Simulation summary

| Formula | Case | Method | Remark | ²⁹Si a_iso [MHz] | Silicon-29 dipolar hyperfine coupling constant (A∥ − A_iso)/2 [MHz] |
|---|---|---|---|---|---|
| 4H-silicon carbide | F atom occupying a C lattice site complexed with a vanadium atom occupying a Si lattice site, 4H polytype, charge 0, spin 1, on the hexagonal site of Si and the quasi-cubic site of C, about Cs symmetry, nucleus: Si with 4 C at 1.85 to 1.91 Å, 3.07 Å from the atom with the most spin, mean of 2 alike | PBEsol on HSE06 geometries | the isotropic part lacks core polarization | -12.6 | -0.73 |